formula & symmetry & system & theory & remark & result & experimental value \\
\hline
Ta₂NiAu & P4mm & - & SevenNet-0 (machine-learned potential) & doubtful: it relaxed to a cell whose proportions differ from the given one's by over 8% & bulk modulus B_0 203 GPa & - \\
InSiP & R3m & - & PBEsol & - & polycrystalline transverse sound velocity 3.098 km/s; Debye temperature (elastic) 358.6 K & - \\
BaZnGa₂Mg & I-4m2 & in the unit cell of BaZnGa₂Al & PBEsol & - & electron-phonon resistivity at 300 K 19.0 μΩ·cm & - \\
YScIn₂N₄ & C2/m & (001) in-plane biaxial strain of +1.2% & DD-PBE0 & - & calculated bandgap 2.52 eV & - \\
Pd5InAs & P4/mmm & - & PBEsol & - & ΔH_f -0.51 eV atom⁻¹ & - \\
ilmenite-type ZnTiO3 & R-3 & - & DD-RSH-CAM & - & calculated bandgap 6.08 eV & band gap = 3.1 eV \\
SnGeO2 & P21 & - & SCAN0 & - & calculated bandgap 3.62 eV & - \\
LaMnSi₃ & Fmm2 & - & mBEEF & - & density of states N(E) averaged over approximately E_F ± 0.4 eV 0.677 states/eV per atom & - \\